First-principles data

We ran PBEsol+U on the silver iron fluoride Ag$_{3}$FeF$_{8}$ (space group P1) (remark: signs depend on the cell's orientation) and found that its piezoelectric modulus d$_{31}$ is -1.3 pC/N, its piezoelectric modulus d$_{32}$ is -0.3 pC/N, its piezoelectric modulus d$_{33}$ is 1.4 pC/N, its piezoelectric modulus d$_{34}$ is 1.9 pC/N, its piezoelectric modulus d$_{35}$ is -0.6 pC/N and its piezoelectric modulus d$_{36}$ is -1.7 pC/N.

When CsDySiS$_{4}$ (space group P2$_{1}$2$_{1}$2$_{1}$) is calculated with r²SCAN+rVV10 and r²SCAN (remark: signs depend on the cell's orientation), the piezoelectric modulus d$_{14}$ is 0.1 pC/N, the piezoelectric modulus d$_{25}$ is 2.8 pC/N and the piezoelectric modulus d$_{36}$ is -2.1 pC/N.

We ran r2SCAN meta-GGA on Al(IO$_{3}$)$_{3}$ (space group P6$_{3}$) (remark: signs depend on the cell's orientation) and found that its piezoelectric modulus d$_{14}$ is -1.4 pC/N, its piezoelectric modulus d$_{15}$ is 35.0 pC/N, its piezoelectric modulus d$_{31}$ is -1.9 pC/N and its piezoelectric modulus d$_{33}$ is 35.9 pC/N.

We ran r²SCAN+U and HSE06 on the strontium vanadium oxide Sr$_{4}$V$_{4}$O$_{11}$ (space group Pm) (remark: signs depend on the cell's orientation) and found that its piezoelectric modulus d$_{11}$ is -5.2 pC/N, its piezoelectric modulus d$_{12}$ is 1.2 pC/N, its piezoelectric modulus d$_{13}$ is 0.6 pC/N, its piezoelectric modulus d$_{15}$ is -2.9 pC/N, its piezoelectric modulus d$_{24}$ is 5.4 pC/N and its piezoelectric modulus d$_{26}$ is -2.3 pC/N.

When zinc blende SiC is calculated with r2SCAN meta-GGA (remark: signs depend on the cell's orientation), the piezoelectric modulus d$_{14}$ is -0.4 pC/N.

When HfSnSi$_{2}$O$_{7}$ (space group C2) is calculated with r2SCAN meta-GGA (remark: signs depend on the cell's orientation), the piezoelectric modulus d$_{34}$ is 0.8 pC/N and the piezoelectric modulus d$_{36}$ is -3.0 pC/N.

When NH$_{4}$VO(PO$_{4}$)·H$_{2}$O (space group P2$_{1}$) is calculated with r²SCAN+U+rVV10 and HSE06 (remark: signs depend on the cell's orientation), the piezoelectric modulus d$_{14}$ is -0.6 pC/N, the piezoelectric modulus d$_{16}$ is 19.0 pC/N, the piezoelectric modulus d$_{21}$ is 2.3 pC/N, the piezoelectric modulus d$_{22}$ is 1.9 pC/N, the piezoelectric modulus d$_{23}$ is -0.4 pC/N and the piezoelectric modulus d$_{25}$ is -1.3 pC/N.

We ran r²SCAN+rVV10 and r²SCAN on GaPTeSe$_{3}$ (space group P1) (remark: signs depend on the cell's orientation) and found that its piezoelectric modulus d$_{31}$ is -1.1 pC/N, its piezoelectric modulus d$_{32}$ is -0.2 pC/N, its piezoelectric modulus d$_{33}$ is 1.7 pC/N, its piezoelectric modulus d$_{34}$ is 3.4 pC/N, its piezoelectric modulus d$_{35}$ is 2.2 pC/N and its piezoelectric modulus d$_{36}$ is -5.5 pC/N.

When MoO$_{2}$Br$_{2}$ (space group Cc) is calculated with r²SCAN+rVV10 and r²SCAN (remark: signs depend on the cell's orientation), the piezoelectric modulus d$_{31}$ is 3.0 pC/N, the piezoelectric modulus d$_{32}$ is 30.5 pC/N, the piezoelectric modulus d$_{33}$ is -44.1 pC/N and the piezoelectric modulus d$_{35}$ is 21.7 pC/N.

We ran r²SCAN+U and HSE06 on BaVOF4 (space group Fdd2) (remark: signs depend on the cell's orientation) and found that its piezoelectric modulus d$_{15}$ is 12.6 pC/N, its piezoelectric modulus d$_{24}$ is -9.7 pC/N, its piezoelectric modulus d$_{31}$ is 3.6 pC/N, its piezoelectric modulus d$_{32}$ is -5.2 pC/N and its piezoelectric modulus d$_{33}$ is 7.6 pC/N.

We ran r2SCAN meta-GGA on β-AgAlO$_{2}$ (remark: signs depend on the cell's orientation) and found that its piezoelectric modulus d$_{15}$ is -2.6 pC/N, its piezoelectric modulus d$_{24}$ is -11.2 pC/N, its piezoelectric modulus d$_{31}$ is -5.0 pC/N, its piezoelectric modulus d$_{32}$ is -4.0 pC/N and its piezoelectric modulus d$_{33}$ is 7.9 pC/N.

When Bi2ScInO6 (space group R3) is calculated with r2SCAN meta-GGA (remark: signs depend on the cell's orientation), the piezoelectric modulus d$_{11}$ is -2.9 pC/N, the piezoelectric modulus d$_{14}$ is -16.3 pC/N, the piezoelectric modulus d$_{15}$ is 127 pC/N, the piezoelectric modulus d$_{22}$ is 54.2 pC/N, the piezoelectric modulus d$_{31}$ is 9.1 pC/N and the piezoelectric modulus d$_{33}$ is 15.2 pC/N.